First-principles data

Task: estimate the HSE result for Ba₂V₃O₉ in P2₁ (under biaxial strain of -1% in the (001) plane).
Answer: calculated bandgap 2.84 eV

Task: estimate the optB88-vdW result for lead titanate (PbTiO₃) in Imma (same cell size and shape as PbHfO₃).
Answer: calculated bandgap 1.58 eV